## MgZn2S3 [No. 36]
r2SCAN+rVV10, without spin-orbit coupling, at 300 K results
density-of-states mass of the electrons: 0.23 mₑ
density-of-states mass of the holes: 2.15 mₑ

## CdIn2GeN4 [No. 121]
r2SCAN, without spin-orbit coupling, at 300 K results
density-of-states mass of the electrons: 0.07 mₑ
density-of-states mass of the holes: 1.49 mₑ